Simulation summary

When a surface Zn atom (bonded to 5 O; 1.1 Å below the adsorbate-free surface's top heavy atom; one of 2 alike) beside intact adsorbed SiMe3(NMe2) on hydroxyl-terminated wurtzite ZnO(0001) with bridging OH at a surface density of 5.6 nm⁻² (surface coverage 0.92 nm⁻²) is calculated with r²SCAN ΔSCF on r²SCAN+rVV10 geometries (remark: its lab check passed, but had no case like this; the slab has an unscreened polarization field; the slab's own field lowers the top's lines by roughly 0.2 eV against the substrate's; a bond of the surface opens), the Zn 2p3/2 core-level shift with respect to the substrate line is 0.19 eV and the Zn 2p3/2 CLS in the initial-state approximation, relative to the substrate peak is -0.25 eV.